Calculated properties

1. BaCuScTe3 (Cmcm), holes: r2SCAN with spin–orbit coupling (remark: The undoped crystal's own electrons and holes change the coefficient by 10 μV/K or more up to 10¹⁹ per cm³ at 600 K and up to 10¹⁹ at 900 K, and the second set's often at heavier doping and lower temperature too. Those values hang on the gap, and on giving electrons and holes the same relaxation time. r2SCAN usually makes a gap too narrow. HSE06 gives these bands a gap of 0.60 eV) S (900 K, doping 1e+18 cm⁻³) 51 μV/K, S (900 K, doping 1e+19 cm⁻³) 140 μV/K, S (900 K, doping 1e+20 cm⁻³) 176 μV/K, S (900 K, doping 1e+21 cm⁻³) 59 μV/K
2. Mg4B6O12Se (I-43m), at 300 K: DFT-r2SCAN median heat-carrier MFP 110 nm, median speed of heat-carrying phonons 4.4 km/s, median phonon lifetime (heat-carrying modes) 20 ps
3. cesium tetrafluoroarsenate(III) (No. 4): DFT-r2SCAN specific heat at constant volume at 298 K 0.460 J g⁻¹ K⁻¹
4. vacancy-ordered double perovskite rubidium hexachloropalladate (No. 225): r2SCAN+rVV10 and r2SCAN mean energy of the longitudinal polar phonons 15 meV
5. NbVO₅ (No. 129), p-type transport: r2SCAN with spin–orbit coupling S (900 K, doping 1e+18 cm⁻³) 851 μV/K, S (900 K, doping 1e+19 cm⁻³) 653 μV/K, S (900 K, doping 1e+20 cm⁻³) 454 μV/K, S (900 K, doping 1e+21 cm⁻³) 257 μV/K
6. alpha-SrCr₂O₄: r2SCAN+U Sr-projected mean phonon frequency 147 1/cm, Cr-projected mean phonon frequency 318 1/cm, O-projected mean phonon frequency 460 1/cm
7. Si₂SeS₃ (No. 8), conduction electrons: r2SCAN with spin–orbit coupling S (300 K, doping 1e+18 cm⁻³) -538 μV/K, S (300 K, doping 1e+19 cm⁻³) -340 μV/K, S (300 K, doping 1e+20 cm⁻³) -153 μV/K, S (300 K, doping 1e+21 cm⁻³) -38 μV/K
8. Cd4TeSeS2 (I-42m): r2SCAN with spin–orbit coupling (remark: The undoped crystal's own electrons and holes change the coefficient by 10 μV/K or more up to 10¹⁸ per cm³ at 900 K, and the second set's often at heavier doping and lower temperature too. Those values hang on the gap, and on giving electrons and holes the same relaxation time. r2SCAN usually makes a gap too narrow. HSE06 gives these bands a gap of 1.44 eV) equilibrium electron-hole pair density of the undoped crystal at 600 K 8.4e+14 cm^-3, equilibrium electron-hole pair density of the undoped crystal at 900 K 4.9e+16 cm^-3